Computed values

compound	space group	case	method	remark	result
triclinic Sc2W2BC2	P1	+1.6% biaxial strain in the (001) plane	HSE03	-	density of states within about 0.4 eV of the Fermi energy 0.360 states/eV per atom
trigonal In4NP2Sb	P3m1	P3m1 order with 40% unlike pairs	PBEsol	-	density of states within about 0.4 eV of the Fermi energy 0.129 states/eV per atom
orthorhombic BaSrMg5Hg5	Pmmm	-	PBEsol	-	density of states within about 0.4 eV of the Fermi energy 0.502 states/eV per atom
cubic ZrIrAs	P-43m	-	mTASK	-	density of states within about 0.4 eV of the Fermi energy 0.487 states/eV per atom
Mn2Fe3Pt3	R3m	-	r2SCAN	-	density of states within about 0.4 eV of the Fermi energy 0.609 states/eV per atom; maximum local spin moment 3.783 μ_B
orthorhombic Ru6In5Sn	Cmmm	+2% biaxial strain in the (001) plane, other dimensions held	r2SCAN	-	density of states within about 0.4 eV of the Fermi energy 0.975 states/eV per atom; total energy per atom referenced to zero strain 15.59 meV atom⁻¹; mean in-plane stress (negative in compression) 7.391 GPa
monoclinic Y5HfN6	C2/m	at 10 GPa	AM05	-	density of states within about 0.4 eV of the Fermi energy 0.118 states/eV per atom
triclinic Cr2VNb2N5	P1	-	PBEsol	doubtful	density of states within about 0.4 eV of the Fermi energy 0.524 states/eV per atom; electron spin polarization in an energy window around EF 3.55 %; maximum local spin moment 1.974 μ_B
Mn5Ni6Al	Immm	-	r2SCAN	-	density of states within about 0.4 eV of the Fermi energy 0.513 states/eV per atom; electron spin polarization in an energy window around EF -36.73 %; maximum local spin moment 3.870 μ_B
tetragonal Nb2MoWS10	P-4m2	-	r2SCAN	doubtful	density of states within about 0.4 eV of the Fermi energy 0.366 states/eV per atom
trigonal ordered Zr0.2Ti0.8Se2	P-3m1	at 4 GPa	r²SCAN+rVV10	-	density of states within about 0.4 eV of the Fermi energy 0.292 states/eV per atom
monoclinic CrInTe4	P2/m	-4.5% uniaxial strain along [010], other dimensions held	HSE06	-	density of states within about 0.4 eV of the Fermi energy 0.183 states/eV per atom; maximum local spin moment 3.309 μ_B; uniaxial normal stress (compression negative) -3.881 GPa